Calculated properties

Al2Sb2Sr4Te3 (P6_3/mmc); r2SCAN+rVV10; net spin moment: 0.00 μ_B/atom
thiospinel CuS4Ti2 (Fd-3m); DFT (r2SCAN); net spin moment: 0.11 μ_B/atom
Ba2ZrO3 (Immm); DFT (r2SCAN); net spin moment: 0.00 μ_B/atom
α-K3NiO2; DFT (r2SCAN) (remark: the magnetic order is undecided); net spin moment: 0.17 μ_B/atom
KPd5 (P6/mmm); DFT (r2SCAN); net spin moment: 0.00 μ_B/atom
Ag5In2Mn (Pmm2); DFT (r2SCAN); net spin moment: 0.52 μ_B/atom
AlC3Lu3 (Pnma); DFT (r2SCAN); net spin moment: 0.00 μ_B/atom
LaMoN3 (R3c); DFT (PBEsol); net spin moment: 0.00 μ_B/atom